Simulation summary

Task: estimate the PBEsol result for N diffusion along the coincidence interface of Ru(0001) with Ti(0001) (16:13 interface supercell, azimuthal rotation 13.9°, misfit strain of 2.2% and 2.2% taken up by Ti) (remark: the same calculation in r2SCAN missed its lab check; an idealized interface; the defect probably lies lower away from the interface).
Answer: activation energy for diffusion along [2-1-10] (including any defect formation energy) 0.39 eV, activation energy for diffusion along [01-10] (including any defect formation energy) 0.39 eV, change in diffusion activation energy from bulk to boundary (direction of lowest activation energy) -0.67 eV and Qgb − Qv + E_seg (minimum over directions, E_seg < 0 for segregation) -4.39 eV

Task: estimate the r2SCAN result for Mo incorporated on an interfacial Ni lattice site in a commensurate NiAl(110)/Ru(0001) heterostructure (on the Ni site 1.3 Å from the interface, 1 solute atom per 0.93 nm², 8:15 surface cell match, 30° rotation, Ru strained by -0.2% and -2.2%) (remark: not checked against measurements; an idealized interface, with no sites tried inside the Ru).
Answer: bulk-to-segregation-site energy difference for the solute, substitutional in bulk NiAl as reference (negative = exothermic segregation) -0.63 eV

Q: What does PBEsol on HSE06 geometries give for a N–N defect pair (NO–NO) in A-type La2O3 (charge +2, spin 1, on the O site with 6 La at a mean 2.73 Å and the O site with 4 La at a mean 2.39 Å, about Cs symmetry, nucleus: N with 1 N at 1.26 Å and 6 La at 2.69 to 3.08 Å, part of the defect and with the most spin)?
A: The a_iso(¹⁴N) is 3.41 MHz, the axial part b of the ¹⁴N hyperfine interaction (A∥ = a_iso + 2b) is -9.28 MHz, the quadrupolar coupling constant CQ for nitrogen-14 is 0.08 MHz and the Voronoi spin population of the atom is 0.775 electrons.

Task: estimate the DD-RSH-CAM result for an Ir-on-Sr substitution (IrSr) in cubic SrTiO3 in Pm-3m, No. 221 (remark: spin-orbit coupling matters here, and is left out; less sure for a partly filled d or f shell; an unsure finite-size correction).
Answer: trap level Et − Ev (5+/2+) 1.29 eV and trap depth Ec − Et (5+/2+) 2.98 eV

Task: estimate the r2SCAN+rVV10 with HSE06 band edges result for Mg at an interstitial site (Mg_i) in BiSbTe3 in P2/m, No. 10 (ordered alloy, elemental reference states for all atomic chemical potentials) (remark: an unsure finite-size correction; a lower state may be missing; not checked against measurements).
Answer: E_form (EF at midgap) -0.92 eV and energetically most favorable charge state, Fermi level halfway between VBM and CBM 2 e

Q: What does dielectric-dependent range-separated hybrid r2SCAN give for Zn on In's site beside a vacancy of Se in free-standing monolayer InSe?
A: The ground-state charge for electron chemical potential at midgap is 0.00 e, the largest stable q (signed) is 1 e and the smallest stable q (signed) is -1 e.

Task: estimate the r2SCAN result for HfN in Fm-3m, No. 225 (under [110] uniaxial tensile stress) (remark: past the first instability in r2SCAN).
Answer: ε_trans along [001] at ε_axial = +20% -3.4 %, ε_trans along [001] at ε_axial = +22.5% -3.7 %, ε_trans along [001] at ε_axial = +25% -4.2 %, ε_trans along [001] at ε_axial = +27.5% -4.6 %, ε_trans along [001] at ε_axial = +30% -5.0 % and ε_trans along [001] at ε_axial = +32.5% -5.3 %

Q: What does optB86b-vdW give for the MgCl2 (top)/GaS (bottom) bilayer with antiparallel orientation and AbbA BaC stacking (stacking listed bottom to top, anions in uppercase, layers strained to a common in-plane lattice constant) (remark: not checked against measurements)?
A: The interlayer spacing d (between the facing atomic planes) is 3.152 Å, the Δφ (electrostatic potential in vacuum, above minus below) is 95.4 mV, the interlayer shear mode frequency in the rigid-layer approximation is 17.8 1/cm and the wavenumber of the rigid-layer breathing mode is 38.2 1/cm.